DFT results

formula	space group	theory	elastic modulus C44 [GPa]	polycrystalline Poisson's ratio ν (Hill average)	longitudinal wave velocity of the polycrystalline aggregate [km s⁻¹]	S-wave velocity of the polycrystalline material [km s⁻¹]	elastic-constant Debye temperature TD [K]
Hg₂MgSSe₂	P3m1	PET-MAD-S 1.6 (machine-learned potential)	13.40	0.359	3.353	1.573	174.9
Pd₃Si₂	R-3m	SevenNet-l3i5 (machine-learned potential)	34.54	0.400	4.441	1.813	248.8
ordered Ba₀.₅Sr₀.₅Zn₂	P6/mmm	PET-OMat-S (machine-learned potential)	11.26	0.334	3.035	1.515	167.5
Ca₄SnP	P4/mmm	PET-MAD-S 1.6 (machine-learned potential)	11.31	0.284	4.669	2.565	270.8